Computed values

Within LDA, an isolated sheet of ordered Hf0.25Zr0.5Ti0.25S2 (Pm, monoclinic) (1 layer) is found to have an ionization potential of 6.40 eV.

The (100) surface of LiInS2 (Pna21) (10.3 Å film) was studied in r²SCAN, where its ionization potential equals 6.16 eV.